{"compound": "monoclinic Sc5Al3N8", "space_group": "P2/m, #10", "method": "DFT-PBE", "relative energy taking the Pm atomic ordering with 33% unlike-species pairs as zero [meV atom⁻¹]": 6.455}